DFT results

According to HSE06 hybrid DFT, YNi2Zn (space group R-3m) has a ΘD (elastic) of 307.1 K.
According to PBE0, LiNaAlGaS4 (space group I-4) has a ΘD (elastic) of 324.6 K.
According to r2SCAN meta-GGA, tetragonal LaSeF has a ΘD (elastic) of 310.9 K.
According to GGA-PBEsol, Sc2GeTe (space group R3m) has a ΘD (elastic) of 303.3 K.
According to GGA-PBEsol, NbCu (space group P4/mmm) has a ΘD (elastic) of 354.1 K.
At the PET-OMAD-S (machine-learned potential) level, Nb5Zn (space group Cmmm) shows a ΘD (elastic) of 282.0 K.
According to GGA-PBEsol, RuPt2Cd (space group P4/mmm) has a ΘD (elastic) of 309.7 K.
According to HSE06 hybrid DFT, MoNi (space group P4/mmm) has a ΘD (elastic) of 469.0 K.
At the GGA-PBEsol level, Sr2PdH4 (space group I4/mmm) shows a ΘD (elastic) of 300.2 K.
According to GGA-PBEsol, Ag4Au2TaNbSe8 (space group P-4m2) has a ΘD (elastic) of 160.7 K.
At the PET-OMat-S (machine-learned potential) level, LaIn2BiS4 (space group P2/m) shows a ΘD (elastic) of 204.1 K.
According to GGA-PBEsol, InGaScP3 (space group P63mc) has a ΘD (elastic) of 259.7 K.
According to GGA-PBEsol, MoRu7 (space group Cmm2) has a ΘD (elastic) of 562.2 K.
According to PET-MAD-S 1.6 (machine-learned potential), BaScAgTe3 (space group Cmcm) has a ΘD (elastic) of 196.8 K.
According to r2SCAN meta-GGA, VS (space group P-6m2) has a ΘD (elastic) of 691.8 K.
At the HSE06 hybrid DFT level, BaAgZn2Ga (space group Imm2) shows a ΘD (elastic) of 199.3 K.
At the GGA-PBEsol level, BaMo2O4 (space group Imma) shows a ΘD (elastic) of 253.0 K.
At the GGA-PBEsol level, ScIrCu (space group Cmcm) shows a ΘD (elastic) of 304.9 K.
According to PET-OMAD-S (machine-learned potential), Ga4PAsSb2 (space group Amm2) has a ΘD (elastic) of 288.4 K.
According to GGA-PBEsol, LaBi4AgS8 (space group R3m) has a ΘD (elastic) of 145.7 K.
At the GGA-PBEsol level, MgRuGa (space group I4mm) shows a ΘD (elastic) of 392.9 K.
According to EAM (force field), Ti2Ag5Au (space group Cmmm) has a ΘD (elastic) of 228.7 K.
At the AM05 level, BaMgAg2 (space group R-3m) shows a ΘD (elastic) of 205.1 K.
According to GGA-PBEsol, Y2In2AlN5 (space group R-3m) has a ΘD (elastic) of 523.4 K.